DFT results

formula, symmetry, system, functional, remark, result
orthorhombic KNaPdS₂, Cmc2₁, -, DFT-HSE06, -, volume 22.5 Å³/atom
rhombohedral BaVS₂O₈, R3̄, "Va_{S}⁰, 36-atom cell", DFT-PBEsol, -, net spin moment of the cell 3 μB; largest spin moment on one atom 0.740 μB
PtCu₄, -, "(001)-oriented film, about 7 Å thick, with Fe for the outermost Cu", DFT-HSE06, -, work function 4.63 eV
tetragonal Ga₃Al₂N₂P₃, I4̄m2, "Liᵢ⁰, 50-atom cell", optB86b-vdW, -, calculated gap between filled and empty levels 0.000 eV
Ta2TiPt2Se10, P1, "neutral Se vacancy (site 3 of 10), 30-atom cell", HSEsol, -, density of states within about 0.4 eV of the Fermi level 0.249 states/eV per atom
Ag3Al5, P4/mmm, "(110) surface, 8.1 Å film", DFT-r2SCAN, -, work function 4.26 eV
tetragonal ordered InP₀.₂₅As₀.₂₅Sb₀.₅, I4̄2m, "v_{Sb}⁰, 32-atom cell, from the pure elements", DFT-PBEsol, doubtful: it includes the strain energy of another functional's geometry, defect formation energy 2.21 eV
(112̄0)-oriented rhombohedral ordered Ga₀.₂Al₀.₈As₀.₂Sb₀.₈ surface, R3m, 6.4 Å film, vdW-DF3-opt2, -, calculated band gap 0.19 eV
trigonal InGeTe₃, P3̄1m, -, r²SCAN+D3(BJ)-ATM, -, energy of formation -0.27 eV/atom
(100)-oriented orthorhombic Ti₂Cu₃Al surface, Cmmm, 8.3 Å film, DFT-PBEsol, -, surface energy 1.83 J/m2
Cs2GeBrCl4I, I4mm, -, DFT-PBEsol, -, energy of formation -1.39 eV/atom
In2PSb, P-3m1, "(10-10) surface, 6.9 Å film", DFT-r2SCAN, doubtful, density of states within about 0.2 eV of the Fermi level 0.315 states/eV per atom
tetragonal Ni₅Ga₂Sb, I4/mmm, "v_{Sb}⁰, 32-atom cell", DFT-HSE06, -, density of states within about 0.4 eV of the Fermi level 0.371 states/eV per atom
rhombohedral TaV₃Te₈, R3̄m, "2D sheet, 1 layer", DFT (LDA), -, work function 4.94 eV
tetragonal Y₅SnS₄, I4/m, -, DFT-PBEsol, -, bulk modulus 88 GPa
cubic UIr₃, Pm3̄m, -, DFT-PBEsol, -, energy of formation -0.57 eV/atom
(100)-oriented orthorhombic PdAg₃ surface, Pmmn, 7.0 Å film, DFT-HSE06, doubtful, work function 4.38 eV
CuIrCl6, C2/m, -, HSE06+D3(BJ), -, density of states within about 0.4 eV of the Fermi level 0.064 states/eV per atom; spin polarisation near the Fermi level -84.35 %; largest spin moment on one atom 0.656 μB
tetragonal Rh₃Pt₁₂Cu, P4/mmm, -, TM, -, density of states within about 0.4 eV of the Fermi level 1.413 states/eV per atom
(110)-oriented tetragonal ordered SnS₀.₂Se₀.₈ surface, I4/mmm, 11.8 Å film, PET-MAD-S 1.6 (machine-learned potential), -, surface energy 0.08 J/m2
(112̄0)-oriented trigonal W₂RuNi₂Si₄ surface, P3m1, 7.8 Å film, WC, -, density of states within about 0.2 eV of the Fermi level 0.517 states/eV per atom
CuCd2GaTe4, I-42m, "neutral Ga-on-Cu antisite, 32-atom cell, from the pure elements", DFT-PBEsol, doubtful, defect formation energy 1.00 eV
(112̄0)-oriented trigonal ordered Ga₀.₅Al₁.₅NP surface, P3m1, 7.0 Å film, r²SCAN+rVV10, -, surface energy 0.70 J/m2
(112̄0)-oriented rhombohedral UPt surface, R3̄m, 7.1 Å film, DFT (LDA), -, density of states within about 0.2 eV of the Fermi level 2.603 states/eV per atom; spin polarisation near the Fermi level 27.67 %; largest spin moment on one atom 1.530 μB